Task: estimate the optB88-vdW//r2SCAN+rVV10 result for the reaction O-H* + HfCpCl3 → O-HfCl3* + CpH (HfCpCl3 = trichloro(cyclopentadienyl)hafnium) at a full inhibitor layer of butanethiol (bound by BuSH + OH* → C4H9S* + H2O; 3.3 per nm²), less one molecule per cell, on amorphous HfO2 with 6.7 OH per nm² (1.19 nm² cell) (remark: not checked against measurements; one patch of a glass that a learned potential made).
Answer: ETS relative to the separated reactants -0.18 eV, Ea from the adsorbed state 1.37 eV, ΔETS, inhibited minus uninhibited surface, each at its best site 0.99 eV, ΔEr for forming the adsorbed products from the non-interacting reactants -0.75 eV and net reaction energy with reactants and products at infinite separation -0.82 eV